Q: What does DFT (PBEsol) give for RhGaS (Pmn21) (remark: without LO-TO splitting)?
A: The highest zone-center phonon is 409 cm-1.

Task: estimate the DFT (PBEsol) result for AgPbBr3 (Pm) (+2.4% biaxial strain in the (001) plane, other dimensions held) (remark: without LO-TO splitting).
Answer: highest zone-center phonon 150 cm-1

Q: What does HSE06 hybrid DFT give for Cu3Sn (P63/mmc) (-1% biaxial strain in the (0001) plane) (remark: without LO-TO splitting)?
A: The highest zone-center phonon is 203 cm-1.

Q: What does HSE06 hybrid DFT give for BaBi2Al2O7 (R32) (biaxially strained by +1.5% in the (0001) plane) (remark: without LO-TO splitting)?
A: The highest zone-center phonon is 945 cm-1.

Q: What does PET-OMAD-S (machine-learned potential) give for NbPt2 (P6/mmm) (at 12 GPa) (remark: without LO-TO splitting)?
A: The highest zone-center phonon is 215 cm-1.

Task: estimate the DFT (PBEsol) result for TiW4 (I4/m) (remark: without LO-TO splitting).
Answer: highest zone-center phonon 296 cm-1

Q: What does DFT-LDA give for Sb2S2Se (R-3m) (at p = 4.5 GPa) (remark: without LO-TO splitting)?
A: The highest zone-center phonon is 295 cm-1.

In experiments on unstrained SnO2 (rutile, P42/mnm), the highest zone-centre phonon is 782 cm⁻¹ (single crystal, B2g).
Task: estimate the r2SCAN meta-GGA result for tetragonal rutile SnO2 (biaxially strained by -3.6% in the (100) plane) (remark: without LO-TO splitting).
Answer: highest zone-center phonon 783 cm-1

Task: estimate the r2SCAN meta-GGA result for ZrVNbN3 (P3m1) (fixed ZrTiNbN3 cell) (remark: without LO-TO splitting).
Answer: highest zone-center phonon 523 cm-1

Task: estimate the PET-OMAD-S (machine-learned potential) result for Cs2HgSnTe4 (I-42m) (remark: without LO-TO splitting).
Answer: highest zone-center phonon 185 cm-1

Q: What does PET-OMat-S (machine-learned potential) give for SrAu2Sn2 (P21/m) (remark: without LO-TO splitting)?
A: The highest zone-center phonon is 153 cm-1.

Q: What does DFT (PBEsol) give for Ba3Sn2O7 (Cmmm) (biaxially strained by +2% in the (001) plane) (remark: without LO-TO splitting)?
A: The highest zone-center phonon is 688 cm-1.